Computed values

rev-vdW-DF2 predicts that an ordered monolayer of the phosphonic acid C10H6F17O3P (R-PO(OH)2 → RPO3H* + H*, R = 1H,1H,2H,2H-perfluorodecyl, H* on a surface anion) on bare MgO(100) (3.25 molecules per nm², 2 per cell) (remark: this kind of calculation missed its lab check; such tilts were far too large) has a mean tilt of the tails from the surface normal of 33.5 degrees.